First-principles data

compound	symmetry	theory	electrons per atom (filled shells, La 5d)	band centre from the Fermi level (filled shells, La 5d) [eV]	electrons per atom (filled shells, La 4f)	band centre from the Fermi level (filled shells, La 4f) [eV]	electrons per atom (filled shells, Ni 3d)	band centre from the Fermi level (filled shells, Ni 3d) [eV]
La3Ni2Sn7	Cmmm, #65	r²SCAN	2.3	-2.42	0.2	-1.40	8.9	-2.09